crystal & theory & initial-state Ti-C bond length for the ligand that is lost [angstrom] & total Wiberg-Mayer bond index to the leaving ligand & relaxed stretching force constant of the bond being broken [N/m] & net Bader charge on the leaving group in the reactant [e] & bond snapping energy (electronic, unrelaxed fragments) [kJ/mol] \\
\hline
gas-phase reaction Ti(tBu)4 → Ti(tBu)3 + tBu & PBE0-D3(BJ) & 2.130 & 0.78 & 153 & -0.47 & 277 \\